crystal & symmetry & functional & result \\
\hline
ScMgZn11 & C2/m & r2SCAN meta-GGA & nearest neighbours (Zn–Zn) 2.52 Å; nearest neighbours (Mg–Zn) 2.61 Å; nearest neighbours (Sc–Zn) 3.07 Å \\
Nd3Ni6Si2 & Im-3m & r2SCAN meta-GGA & nearest neighbours (Ni–Si) 2.44 Å; nearest neighbours (Nd–Ni) 2.86 Å \\
C4O4N4Cl2 & P2_1/c & r²SCAN+rVV10 & nearest neighbours (O–N) 1.21 Å; nearest neighbours (C–N) 1.31 Å; nearest neighbours (C–Cl) 1.69 Å \\
Zr2Ni6Zn & P-3m1 & r2SCAN meta-GGA & nearest neighbours (Ni–Zn) 2.35 Å; nearest neighbours (Zr–Ni) 2.68 Å \\
Y3P2Te & P-3m1 & r2SCAN meta-GGA & nearest neighbours (Y–P) 2.77 Å; nearest neighbours (Y–Te) 3.14 Å \\
WNi2Pt & Pnma & r2SCAN meta-GGA & nearest neighbours (W–Ni) 2.48 Å; nearest neighbours (Ni–Pt) 2.57 Å \\
Hf4AlBi2 & I4/mcm & r2SCAN meta-GGA & nearest neighbours (Al–Al) 2.66 Å; nearest neighbours (Hf–Al) 2.80 Å; nearest neighbours (Hf–Bi) 3.02 Å \\
Mg2AuZn & Fm-3m & r2SCAN meta-GGA & nearest neighbours (Mg–Au) 2.82 Å; nearest neighbours (Mg–Zn) 2.82 Å \\
W2Mn5SiB2 & P4/mbm & r2SCAN meta-GGA & nearest neighbours (Mn–B) 2.08 Å; nearest neighbours (W–B) 2.39 Å; nearest neighbours (Mn–Si) 2.40 Å \\
PbNiUO6 & P312 & r²SCAN+U & nearest neighbours (Ni–O) 2.07 Å; nearest neighbours (U–O) 2.08 Å; nearest neighbours (Pb–O) 2.19 Å \\
Mn6O11F & C2 & r²SCAN+U & nearest neighbours (Mn–O) 1.83 Å; nearest neighbours (Mn–F) 2.02 Å \\
SrSbS2F & P-1 & r²SCAN+rVV10 & nearest neighbours (Sb–S) 2.38 Å; nearest neighbours (Sr–F) 2.49 Å \\
Sc4ZrIn & Pmmm & r2SCAN meta-GGA & nearest neighbours (Sc–Sc) 3.13 Å; nearest neighbours (Sc–In) 3.18 Å; nearest neighbours (Sc–Zr) 3.18 Å \\
La2Ir3PtGe4 & P-4m2 & r2SCAN meta-GGA & nearest neighbours (Ir–Ge) 2.45 Å; nearest neighbours (Pt–Ge) 2.55 Å; nearest neighbours (La–Ir) 3.25 Å \\
Sc3NbNi8 & R3m & r2SCAN meta-GGA & nearest neighbours (Ni–Ni) 2.38 Å; nearest neighbours (Nb–Ni) 2.77 Å; nearest neighbours (Sc–Ni) 2.80 Å \\
Mg7Bi5 & C2/m & r²SCAN+rVV10 & nearest neighbours (Mg–Bi) 2.84 Å \\
BaSrAuGeSi2 & Fmmm & r2SCAN meta-GGA & nearest neighbours (Si–Si) 2.35 Å; nearest neighbours (Au–Si) 2.44 Å; nearest neighbours (Ge–Si) 2.44 Å; nearest neighbours (Sr–Ge) 3.37 Å; nearest neighbours (Ba–Ge) 3.48 Å \\
Ba3CuTa2O9 & C2/m & r2SCAN meta-GGA & nearest neighbours (Ta–O) 1.91 Å; nearest neighbours (Cu–O) 1.96 Å; nearest neighbours (Ba–O) 2.84 Å \\
Cs4VCl6 & P4/mnc & r²SCAN+U+rVV10 & nearest neighbours (V–Cl) 2.51 Å; nearest neighbours (Cs–Cl) 3.39 Å \\
Ca3SnI8 & R-3m & r²SCAN+rVV10 & nearest neighbours (Ca–I) 3.13 Å; nearest neighbours (Sn–I) 3.18 Å \\
Er3Cu4Sn4 & C2/m & r2SCAN meta-GGA & nearest neighbours (Cu–Sn) 2.59 Å; nearest neighbours (Cu–Cu) 2.61 Å; nearest neighbours (Er–Sn) 3.01 Å; nearest neighbours (Er–Cu) 3.03 Å \\
NpCo2B6 & Immm & r2SCAN meta-GGA & nearest neighbours (B–B) 1.70 Å; nearest neighbours (Co–B) 2.02 Å; nearest neighbours (Np–B) 2.69 Å \\
Sr2Pt4Ge3As & P-4m2 & r2SCAN meta-GGA & nearest neighbours (Pt–Ge) 2.52 Å; nearest neighbours (Pt–As) 2.54 Å; nearest neighbours (Sr–Ge) 3.30 Å \\
Ag3Zn3Al & P6_3/m & r2SCAN meta-GGA & nearest neighbours (Ag–Zn) 2.74 Å; nearest neighbours (Ag–Al) 2.79 Å \\